Computed values

As1 Co2 Ni9 [P4/mmm, #123], biaxially strained by -0.8% in the (001) plane by DFT-PBEsol -> magnetic moment 0.6 μB/atom
Co2 Ir6 Ni1 [Fmmm, #69] by DFT-r2SCAN -> magnetic moment 0.5 μB/atom